Compound  Symmetry  experimental value  Theory  Remark  Result
BaCu3Zn9  C2/m  -  r2SCAN  -  interband ε2 (0.5 eV) 126; interband ε2 (0.75 eV) 80; interband ε2 (1 eV) 47; interband ε2 (1.25 eV) 35; interband ε2 (1.5 eV) 28; interband ε2 (2 eV) 21
Ca2Nb2O7  Fd-3m  -  r2SCAN  -  elastic constant (C11) 273 GPa; elastic constant (C12) 95.7 GPa; elastic constant (C44) 110 GPa
tetragonal AgPd₄Ca₅  P4/mmm  -  r2SCAN  -  mean Bader charge (Ca) 1.33 e; mean Bader charge (Pd) -1.39 e; mean Bader charge (Ag) -1.10 e
orthorhombic Ga₂CaS₄  Cccm  -  r2SCAN  -  gap slope with pressure -3.4 meV/GPa; calculated gap slope with log volume 0.14 eV; calculated least direct gap slope with log volume -0.59 eV; hydrostatic bulk modulus 41.9 GPa
Ti3TaN  C2/m  -  r2SCAN  metallic, and in good metals electrons carry most of the heat  bulk over shear modulus 2.58; longitudinal sound speed 5.85 km/s; transverse sound speed 2.96 km/s; mean sound speed 3.31 km/s; Debye temperature 403 K; minimum lattice thermal conductivity 1.1 W/(m K)
tetragonal Al₃Zn₄AgY₂  P-4m2  -  r2SCAN  -  colour CIELAB (L*) 77; colour CIELAB (a*) 0.00; colour CIELAB (b*) 1; colour CIELAB (C*) 1
cubic Laves phase Cu₂Mg  -  Debye temperature 332 K (C15)  r2SCAN  metallic, and in good metals electrons carry most of the heat  electronic thermal conductivity by Wiedemann Franz at 300 K 160 W/(m K); bulk over shear modulus 3.18; longitudinal sound speed 4.97 km/s; transverse sound speed 2.34 km/s; mean sound speed 2.63 km/s; Debye temperature 325 K; minimum lattice thermal conductivity 0.92 W/(m K)
triclinic ScRbHBP₂O₉  P-1  -  HSE06  -  calculated band gap 7.07 eV